Computed values

MgPd5 [P-62m] was studied in HSE06 hybrid DFT, where its mean atomic volume equals 15 Å³/atom.